DFT results

compound  symmetry  functional  cell volume per atom [Å³/atom]
Sc2GeAs  No. 63  r2SCAN meta-GGA  20